DFT results

formula & case & theory & Au-N(ring) coordination bond length [angstrom] & bond length R(Au–OH) [angstrom] \\
\hline
aqueous [Au(CH₃N₅)₂(OH)₂]⁺ ion & square planar, singlet, ligand bound by 2 ring N, protonated at ring N ×2; ligand, in any protonation state: 5-aminotetrazolate & B3LYP-D4/C-PCM with no outer waters & 2.041 & 1.974 \\